Computed values

At the HSE06@PBE level, a two-dimensional structure of Ga2SeS [P-3m1] (4 layers) shows an ionization potential (IP) of 6.01 eV. According to PBE+D3(BJ), the (001) GaCsS2-mC16 surface (13.8 Å film) has an ionization potential (IP) of 5.21 eV. According to HSE06@PBE, a two-dimensional structure of Al3BN4 has an ionization potential (IP) of 6.22 eV. According to DFT-LDA, the (010) Ge2SiN4 surface [P2_1/m] (7.6 Å film) has an ionization potential (IP) of 6.20 eV. According to optB88-vdW, a two-dimensional structure of Sc2Ge2S5 [P-3m1] (2 layers) has an ionization potential (IP) of 6.17 eV. According to DFT (PBEsol), the (010) surface of In3AsSb2 [Imm2] (6.8 Å film) has an ionization potential (IP) of 4.77 eV. At the DFT (PBEsol) level, the (11-20) Ge5Si3C2 surface [R3m] (3.6 Å film) shows an ionization potential (IP) of 4.66 eV. According to DFT (PBEsol), the (11-20) Lu2PBi surface [R-3m] (4.0 Å film) has an ionization potential (IP) of 4.46 eV. At the HSE06@PBE level, the (101) surface of rutile GeO2 [P42/mnm] (7.3 Å film) shows an ionization potential (IP) of 8.60 eV. At the MS2 level, a (110)-oriented surface of altaite (lead telluride) (11.6 Å film) shows an ionization potential (IP) of 4.73 eV. Measurements on PbTe (Fm-3m) find an ionisation energy of 5 eV (sum of gap and electron affinity). According to PBE+D3(BJ), a sheet of ZrPtSe2Te2 [Pm] (1 layer) (remark: doubtful) has an ionization potential (IP) of 4.75 eV. At the DFT-LDA level, the (100) zirconia surface [Pca2_1] (7.9 Å film) shows an ionization potential (IP) of 7.61 eV.